hydroxylated α-Al$_{2}$O$_{3}$(0001) (15.3 bridging OH/nm²), band of the Mo-O stretch of O bonded to Al and Mo (one mode per cell) at the reacting site before the step O-MoCl4* + H2O → O-MoCl3(OH)* + HCl (earlier: MoCl5 binds at O-H and loses Cl as HCl), 1.4 nm² supercell by rev-vdW-DF2 → average length of the stretching bonds 1.720 Å
amorphous InGaZnO$_{4}$ with 6.9 OH/nm², band of the bend of OH bonded to Ga and In (the 3rd highest in wavenumber of 4 such; 2 modes per cell) at the reacting site before the step O-H* + O-AlCl2* → (O)2AlCl* + HCl (earlier: AlCl3 monomer binds at O-H and loses Cl as HCl), 1.2 nm² supercell by GGA-PBEsol (remark: not checked against measurements; one small patch, and a learned potential made the glass; other bonds also changed, which the equation doesn't show; rough, from few k-points) → total in-plane IR intensity per cell (both components added) 210 km/mol
a-InGaO (In:Ga = 1:5), Ga atom (bonded to 5 O; 3.51 Å from the defect) at an O vacancy with one H 4.1 Å away (charge +1; as H on metal; the missing O was bonded to 3 Ga; the metals nearest to the vacant site are Ga at 2.2 Å, Ga at 2.6 Å, Ga at 2.9 Å, Ga at 3.1 Å and Ga at 3.1 Å) by LAK on r²SCAN geometries (remark: such values missed their lab check; a learned potential made the glass) → ⁷¹Ga quadrupole coupling C_Q (eQV_zz/h) -14.4 MHz
first reaction intermediate formed when the HF$_{2}$⁻ ion cleaves the Ge-Si bond of Ge(SiH$_{3}$)(OH)$_{2}$-SiH$_{3}$ (a model cluster for SiGe) in aqueous solution, 6 further explicit waters, etchant at 1 mol/L, associative path; at this point: adduct by ωB97M-V/SMD//B3LYP-D4 → Ge-Si Wiberg bond order (bond to the leaving group) 0.94, q$_{IAO}$(central Ge) 0.85 e, net atomic charge of the leaving Si from IAO population analysis 0.42 e, Wiberg bond order (WBO) of the new germanium–fluorine bond 0.20
p(2×1)-O/Mo(110) (0.5 ML, threefold hollow), Cl atom (bonded to 3 Mo of the surface) of reacted TaCl5 (split into Cl4Ta (on Mo and O) and Cl (on Mo)), surface coverage 0.89 nm⁻² by r²SCAN ΔSCF on r²SCAN+rVV10 geometries (remark: not checked against measurements; other products may be lower) → ΔE$_{B}$(Cl 2p3/2) + Φ(adsorbate-free surface), relative to the average over 5 Cl bonded to Ta in gaseous TaCl$_{5}$ -1.99 eV, initial-state part of the Cl 2p3/2 shift (relative to Cl bonded to Ta in gaseous TaCl5, a mean over 5 such atoms, after adding the adsorbate-free surface's work function) 0.57 eV, final-state (screening) part of the Cl 2p3/2 shift (relative to Cl bonded to Ta in gaseous TaCl5, a mean over 5 such atoms, after adding the adsorbate-free surface's work function) -2.56 eV
rutile stannic oxide (space group #136), Cr$_{\mathrm{Sn}}$, charge +1, spin 1/2, about D2h symmetry, nucleus: Sn with 6 O at 2.05 to 2.14 Å, 3.72 Å from the atom with the most spin, mean of 4 alike by HSE (remark: the ground state is unsure; the isotropic part lacks core polarization) → principal ¹¹⁹Sn hyperfine coupling constant of smallest magnitude -56.2 MHz, A(¹¹⁹Sn) principal value (middle in magnitude) -56.4 MHz, largest-magnitude principal value of the ¹¹⁹Sn hyperfine tensor -65.5 MHz
zinc-blende ZnS (space group F-43m), interstitial Ar by DD-RSH-CAM (remark: the carriers may be the host's own; a lower state may be missing; this method missed its lab check) → highest stable charge q 2 e, lowest stable defect charge state 0.00 e
amorphous Ga-Zn oxide (Ga:Zn = 1:2), O atom (neighbours Ga at 1.80 Å (which has 4 O), Ga at 1.84 Å (5 O), Zn at 2.01 Å (4 O)), defect-free, quenched sample 4, 1 eV broadening, energy scale calibrated to ZnO's measured peak by r²SCAN with half a core hole (remark: not checked against measurements; a learned potential made the glass) → O K-edge XANES peak height (absolute cross section, peak 1 of 5) 1.00 Mb, absolute height of the 2nd of 5 peaks in the oxygen K-edge absorption spectrum 1.02 Mb, O K-edge absorption cross section at the 3rd of 5 peaks 1.08 Mb, O K-edge NEXAFS peak height (absolute cross section, 4th of 5 peaks) 0.68 Mb, O K-edge NEXAFS peak height (absolute cross section, 5th of 5 peaks) 0.66 Mb